Calculated properties

ordered Mg₀.₂Zn₀.₈Se₀.₂Te₀.₈ [No. 160]
functional: PET-OMat-S+D3(BJ) (machine-learned potential)
elastic modulus C44: 15.11 GPa
polycrystalline Poisson's ratio ν (Hill average): 0.323
longitudinal sound velocity vl (polycrystalline): 3.720 km s⁻¹
transverse wave speed cT in a polycrystalline solid: 1.903 km s⁻¹
Debye characteristic temperature from elastic data: 209.2 K

Na₂Fe₂OSe₂ [No. 139], +−+− spin arrangement
functional: LDA
net magnetic moment μ: 0.0 μB per atom

ZnLuAlSe4 [I-4]
functional: HSE06+BSE
remark: doubtful
binding energy of the first direct exciton: 0.353 eV
lowest dipole-allowed exciton energy: 3.413 eV

calcium carbide [No. 139], (110) plane strained biaxially by -3.6%
functional: PET-OMAD-S (machine-learned potential)
strain energy per atom: 27.61 meV/atom
mean in-plane stress σ∥ (positive = tensile): -8.738 GPa